{"compound": "Mn at the Σ19 (331)[11̄0] symmetric tilt grain boundary in fcc Cu", "system": "solute in place of Cu, solute density per area 0.9 nm⁻²", "method": "GGA-PBEsol", "magnetic moment of the Mn solute [μ_B]": 3.62}
{"compound": "pristine (1̄11) facet of monoclinic-phase ZrO₂", "system": "ordered monolayer of the sulfonic acid C4H10O3S (R-SO3H → RSO3* + H*, R = butyl, H* on a surface anion), molecules packed at 2.25 per nm², 1 to a cell", "method": "BEEF-vdW on rev-vdW-DF2 geometries", "remark": "not checked against measurements", "SAM formation energy per molecule vs the unfunctionalized surface and gas-phase precursor (negative if exothermic) [eV]": -2.66}
{"compound": "SiO₂ on (001) silicon (model 2)", "system": "O atom (bonded to 2 Si at 1.62 Å with an angle of 132°; 3.2 Å from the defect's centre; 4.8 Å into the amorphous SiO2 from the other interface) at interstitial H (charge -1; 3.8 Å into the amorphous SiO2 from the interface) in a stack", "method": "PBEsol ΔSCF on HSE06 geometries", "remark": "atoms' shifts narrowly missed their lab check; one small model of the interface", "ΔBE(O 1s) vs. the interior mean of defect-free amorphous SiO₂ [eV]": -0.51, "initial-state O 1s CLS vs. the mean line of the defect-free a-SiO₂ interior [eV]": -0.50, "O 1s CLS, screening part (ref. mean line inside defect-free a-SiO₂) [eV]": -0.01}
{"compound": "Ru(Me-amd)2(CO)2 adsorbed on Ru(10-15) precovered with 17.7 Si per nm²", "system": "1.69 nm² cell, Me-amd: N,N'-dimethylacetamidinate", "method": "optB88-vdW//rev-vdW-DF2", "remark": "the same calculation in rev-vdW-DF2 missed its lab check on clean surfaces; the layer is metastable", "E_ad (negative = bound) [eV]": -2.58}
{"compound": "Mo3Si", "space_group": "Pm-3n", "system": "Nb migration by the vacancy mechanism, on Mo's site, paired with a vacancy of Mo", "method": "RPBE on r²SCAN geometries", "remark": "the same calculation in r2SCAN missed its lab check", "activation energy of diffusion at a fixed vacancy concentration [eV]": 3.00}
{"compound": "4H-SiC", "space_group": "P63mc", "system": "Ga on Si's site next to S on C's site, 4H polytype, charge 0, spin 1/2, on the hexagonal site of C and the hexagonal site of Si, about C1 symmetry, nucleus: Si with 3 C at 1.83 to 1.84 Å and 1 S at 2.19 Å, with the most spin", "method": "HSE", "remark": "may not be the lowest state of this charge; the cell is far too small for this state; sensitive to the k-mesh; the isotropic part lacks core polarization", "²⁹Si principal hyperfine coupling constant (smallest in magnitude) [MHz]": -12.5, "²⁹Si principal hyperfine coupling constant (intermediate in magnitude) [MHz]": -12.7, "largest-magnitude principal value of the ²⁹Si hyperfine tensor [MHz]": -52.9}
{"compound": "amorphous Ga₂O₃", "system": "Ga atom (neighbours O at 1.82, 1.85, 1.85 and 1.91 Å; nearest metal Ga at 2.87 Å; 2.93 Å from the defect) at an O vacancy (charge +2; the missing O was bonded to 2 Ga; nearest metals Ga at 2.5 Å, Ga at 2.9 Å, Ga at 3.2 Å, Ga at 3.4 Å and Ga at 3.6 Å)", "method": "HSE06 ΔSCF on r²SCAN geometries", "remark": "not checked against measurements; a learned potential made the glass; includes a lasting rearrangement of the glass; without the cell's charged background, about 0.2 eV higher per unit of positive charge", "E_B(Ga 2p) − ⟨E_B(Ga 2p, defect-free film)⟩ [eV]": 0.73}
{"compound": "hydrogen-passivated Si(100)-2×1 surface with one hydrogen atom on each dimer atom", "system": "etch step (*Si)2(*SiH)Si• + CH3Cl(g) → (*Si)2(*SiH)SiCl + CH3(g) (the dangling bond taking Cl from CH3Cl), supercell cross-section 1.18 nm²", "method": "transition-state theory on r²SCAN+rVV10", "remark": "this method missed its lab check on barriers; semilocal DFT tends to lower or remove radicals' barriers", "log base 10 of the number of barrier crossings per second per open site from the gas at 25 °C and 1 Torr": 2.6, "log base 10 of the number of barrier crossings per second per open site from the gas at 250 °C and 1 Torr": 3.1, "log base 10 of the number of barrier crossings per second per open site from the gas at 600 °C and 1 Torr": 3.6, "log10 of the forward rate constant (s⁻¹) at 25 °C, starting from the adsorbed reactant": 8.5, "log10 of the forward rate constant (s⁻¹) at 250 °C, starting from the adsorbed reactant": 10.2, "log10 of the forward rate constant (s⁻¹) at 600 °C, starting from the adsorbed reactant": 11.2}
{"compound": "ordered Hf₀.₅Zr₀.₅O₂", "space_group": "Pc", "system": "(N_{O} + Y_{Zr}) complex, polar orthorhombic phase, Hf and Zr in alternate (001) planes, charge +1, spin 1/2, on the O site with 2 Hf and 1 Zr at a mean 2.11 Å, about C1 symmetry, nucleus: Hf with 6 O at 2.01 to 2.20 Å and 1 N at 2.16 Å, 2.16 Å from the atom with the most spin", "method": "PBEsol on HSE06 geometries", "atomic spin population (Voronoi partitioning) [electrons]": -0.010}
{"compound": "amorphous oxide of In and Zn in the atomic ratio 5:1", "system": "In atom (bonded to 6 O; 3.92 Å from the defect) at an O vacancy holding two H (charge 0; as two H on metals; the missing O was bonded to 3 In; nearest metals In at 1.8 Å, In at 2.2 Å, In at 2.3 Å, In at 3.1 Å and In at 3.3 Å)", "method": "LAK on r²SCAN geometries", "remark": "such values missed their lab check, which had only other elements; a learned potential made the glass; includes a lasting rearrangement of the glass", "C_Q(¹¹⁵In) [MHz]": 82}
{"compound": "gaseous InF(NH2)", "system": "name: amidofluoroindium", "method": "binary-encounter-Bethe (BEB) theory on G0W0 levels//ωB97X-D3(BJ)", "remark": "not checked against measurements", "k_iz (Maxwellian, T_e = 2 eV) [m³/s]": 2.4e-16, "k_iz (Maxwellian, T_e = 3 eV) [m³/s]": 1.7e-15, "k_iz (Maxwellian, T_e = 5 eV) [m³/s]": 1.1e-14, "k_iz (Maxwellian, T_e = 10 eV) [m³/s]": 5.4e-14}
{"compound": "chlorinated monoclinic HfO2(-111), with 9.2 Cl per nm²", "system": "reaction Hf* + Cl* + CF3COOH(g) → Hf(CF3COO)* + HCl(g) at a top Hf atom (originally bonded to 4 O and 3 Cl), 1.31 nm² cell", "method": "rev-vdW-DF2//r²SCAN+rVV10", "remark": "not checked against measurements; includes the strain of a crowded layer; may include a rearrangement of the surface", "energy change on ligand uptake [eV]": -1.00}
{"compound": "gas-phase reaction InFI₂ + HI → InI₃ + HF", "method": "collision theory for hard spheres 5 Å across", "remark": "not checked against measurements; no saddle was found, and the real rate may be far lower", "upper-bound log₁₀[k_∞(100 °C)/(cm³ molec⁻¹ s⁻¹)]": -9.6, "upper-bound log₁₀[k_∞(200 °C)/(cm³ molec⁻¹ s⁻¹)]": -9.6, "upper-bound log₁₀[k_∞(300 °C)/(cm³ molec⁻¹ s⁻¹)]": -9.6, "upper-bound log₁₀[k_∞(400 °C)/(cm³ molec⁻¹ s⁻¹)]": -9.5}
{"compound": "otherwise H-terminated Ge(001)-(2×1)", "system": "reaction CH2CH(CH3)2* → H* + CH2C(CH3)2(g) (β-hydride elimination; the group's β H atom goes to the Ge atom that bore the alkyl) at the two atoms of one dimer (Ge-CH2CH(CH3)2 and Ge-H), periodic surface cell, 2.56 nm²", "method": "RPBE//r²SCAN+rVV10", "remark": "not checked against measurements", "ΔE to the non-interacting products (reaction energy) [eV]": 0.53, "reaction energy to the adsorbed products, before desorption [eV]": 0.73, "E_des of the gaseous product [eV]": -0.20}
{"compound": "β-Si3N4(0001) with 6.0 NH2 and 6.0 NH per nm²", "system": "reaction Al-N-H* + SiH2Cl2 → Al-N-SiH2Cl* + HCl (next cycle's ligand exchange; following N-H* + AlMe3 → N-AlMe2* + CH4 and then N-AlMe2* + NH3 → N-AlMe(NH2)* + CH4 and then N-AlMe(NH2)* + NH3 → N-Al(NH2)2* + CH4; the grafted Al is bonded to one N and two NH2 of the surface), 1.50 nm² cell", "method": "transition-state theory on rev-vdW-DF2//r²SCAN+rVV10", "remark": "r2SCAN+rVV10 missed its lab check on barriers; the products lie above the transition state", "log_10 k(100 °C) for barrier crossing by the adsorbed reactant (k in s⁻¹)": 6.2, "log_10 k(200 °C) for barrier crossing by the adsorbed reactant (k in s⁻¹)": 7.4, "log_10 k(300 °C) for barrier crossing by the adsorbed reactant (k in s⁻¹)": 8.2, "log_10 k(400 °C) for barrier crossing by the adsorbed reactant (k in s⁻¹)": 8.7}
{"compound": "cubic calcium fluoride", "space_group": "Fm3̄m", "system": "Niᵢ defect, at the global minimum of its migration energy profile", "method": "HSE", "remark": "a rival form or path lies close; not checked against measurements", "relaxation volume of the defect with charge +2, electron chemical potential at the VBM [Å³]": 21.0, "defect relaxation volume in charge state +2 at E_F = E_CBM [Å³]": 45.4}
{"compound": "cubic ordered Mg₀.₁₂₅Zn₀.₈₇₅Se", "space_group": "F4̄3m", "system": "Ba_{Mg} defect, atomically ordered alloy, growth limit most favourable to defect formation, barium and magnesium chemical potentials of -4.69 and -2.86 eV, respectively, measured from the elements", "method": "r²SCAN with HSE06 band edges", "remark": "not converged with the cell's size; not checked against measurements", "charge-state +2 formation energy (E_F at the VB maximum) [eV]": 2.50, "charge-state 0 formation energy (E_F at the VB maximum) [eV]": 2.51, "formation energy for E_F in the middle of the band gap [eV]": 2.51}
{"compound": "gas-phase reaction InCl3(py) → InCl3 + pyridine", "system": "py: pyridine", "method": "a collision-limit estimate on ωB97M(2)//PBE0-D3(BJ)", "remark": "not checked against measurements", "log10 of an upper bound on the high-pressure rate constant in s⁻¹ at 200 °C": 2.7}
{"compound": "the reaction CH3CHCH2N(CH3)CH3* → CH3N(CH3)CH2CHCH2* + H* on Al/Cu-terminated θ-CuAl2(101)", "method": "harmonic transition-state theory on optB88-vdW//rev-vdW-DF2", "remark": "the same calculation in rev-vdW-DF2 missed its lab check on barriers", "log10 k_f(200 °C) in s⁻¹": -1.8, "log10 k_f(300 °C) in s⁻¹": 0.8, "log10 k_f(400 °C) in s⁻¹": 2.6, "log10 of the reverse rate coefficient in s⁻¹ per surface site at 300 °C, for unit coverages of the reacting species": 2.6}
{"compound": "amorphous mixed oxide of indium, gallium and zinc in the atomic proportions 1:4:1", "system": "In atom (neighbours O at 2.10, 2.14, 2.14 and 2.18 Å; H at 1.90 Å; nearest metal Ga at 3.20 Å; 1.9 Å from the defect) at interstitial H (charge -1; as H on metal; nearest metals In at 1.9 Å, In at 2.1 Å, Ga at 2.8 Å, In at 3.0 Å and Ga at 3.0 Å)", "method": "LAK on r²SCAN geometries", "remark": "such values missed their lab check, which had only other elements; a learned potential made the glass; usually not the lowest form at this charge", "C_Q(¹¹⁵In) [MHz]": 217, "quadrupolar asymmetry": 0.33}
{"compound": "hexagonal lanthanum oxide", "system": "vanadium incorporated on the lanthanum sublattice, total spin moment of 2 μB in the 0 charge state and 3 μB in the -1 charge state", "method": "r²SCAN", "remark": "one vibration describes it poorly; the host also self-traps holes; such barriers missed their lab check, and real ones can be far lower", "hole capture barrier E_b (classical, CCD, initial charge state q = -1) [eV]": 1.19}
{"compound": "amorphous In-Ga-Zn oxide (In:Ga:Zn = 1:3:2)", "system": "Ga atom (bonded to 5 O; 3.26 Å from the defect) at interstitial H (charge -1; as H on metal; nearest metals Ga at 1.6 Å, Zn at 1.8 Å, Ga at 3.1 Å, In at 3.2 Å and Ga at 3.3 Å)", "method": "r²SCAN", "remark": "not checked against measurements; a learned potential made the glass; usually not the lowest form at this charge; without the cell's charged background, about 0.2 eV higher per unit of positive charge; with the core hole its sign may differ", "Ga 1s binding energy shift without final-state effects, relative to the Ga average in the defect-free film [eV]": -0.12, "initial-state Ga 1s core-level binding energy shift relative to the same atom in the defect-free structure [eV]": -0.05}
{"compound": "zinc-blende GaP", "space_group": "F-43m", "system": "P on Ga's site, charge 0, C3v symmetry, local vibrational mode: the 3rd highest of 3, mostly of atoms other than the defect's P, in a phonon gap", "method": "PBEsol at r²SCAN's lattice", "remark": "its lab check passed, but had no case like this", "harmonic vibrational frequency (64-site supercell, single k-point) [1/cm]": 293}
{"compound": "SiHI2 adsorbed on Si-terminated PtSi(011) (axes b < a < c) precovered with 10.1 F per nm²", "system": "1.58 nm² cell", "method": "rev-vdW-DF2", "remark": "the surface itself rearranges; the layer rearranges into a lower form than its reference; an adsorbed state may be short-lived; the layer has a lower arrangement that the search missed; may include a further rebuilding of the surface", "net atoms-in-molecules (AIM) charge of the adsorbate [e]": 0.30, "ΔΦ (after minus before adsorption) [eV]": -0.33, "highest harmonic wavenumber of the adsorbate [1/cm]": 2165}